Calculated properties

dissociation of LuH3⁻ into LuH2⁻ and H in the gas phase
functional: ωB97M-V//ωB97X-D3(BJ)
remark: not checked against measurements
ΔE_diss(0 K): 2.90 eV

dissociation of W(CF3)F5⁻ into W(CF3)F4 and F⁻ in the gas phase
functional: ωB97M-V//ωB97X-D3(BJ)
remark: not checked against measurements
ΔE_diss(0 K): 4.80 eV

gas-phase dissociation FeCpH(CO)⁻ → FeCpH⁻ + CO
functional: ωB97M-V//ωB97X-D3(BJ)
remark: not checked against measurements; far from the other functionals
ΔE_diss(0 K): 0.86 eV

gas-phase dissociation InMe2(OAc)⁻ (rearranged) → InMe(OAc)⁻ + CH3
functional: ωB97M-V//ωB97X-D3(BJ)
remark: not checked against measurements
ΔE_diss(0 K): 1.24 eV

gas-phase dissociation MoCp(allyl)⁺ → MoCp⁺ + allyl
functional: ωB97M-V//ωB97X-D3(BJ)
remark: not checked against measurements; a ground state's spin is unsure
ΔE_diss(0 K): 3.46 eV

NH3 neutral loss (W(CO)5(NH3)⁻ → W(CO)5⁻, gas phase)
functional: ωB97M-V//ωB97X-D3(BJ)
remark: not checked against measurements
ΔE_diss(0 K): 0.00 eV

gas-phase dissociation Zn(MeCp)2⁻ (rearranged) → Zn(MeCp)⁻ (rearranged) + MeCp
functional: ωB97M-V//ωB97X-D3(BJ)
remark: not checked against measurements
ΔE_diss(0 K): 1.06 eV

gas-phase dissociation SiCl2(py)⁺ → SiCl(py)⁺ + Cl, py: pyridine
functional: ωB97M-V//ωB97X-D3(BJ)
remark: not checked against measurements
ΔE_diss(0 K): 2.69 eV